Computed values

transition-state theory on r²SCAN+rVV10 (no better than guessing on published processes) predicts that the initial uptake of bis(cyclopentadienyl)ruthenium with no inhibitor on Cu2O(100) model of Cu native oxide with 5.6 bridging OH nm⁻² compared with amorphous SiO2 with 4.1 OH nm⁻² (precursor at 10 Pa) (remark: this method missed its lab check on sticking probabilities; first steps on ideal surfaces, not a film's selectivity; one patch of a glass that a learned potential made; the slab has a lower form; this approach missed its lab check on selectivity; uptake on oxidised Cu is rough) has a log10 of the uptake rate on oxidised Cu over that on SiO2 at 150 °C of 7.6, a log10 of the uptake rate on oxidised Cu over that on SiO2 at 250 °C of 5.3 and a log10 of the uptake rate on oxidised Cu over that on SiO2 at 350 °C of 3.8.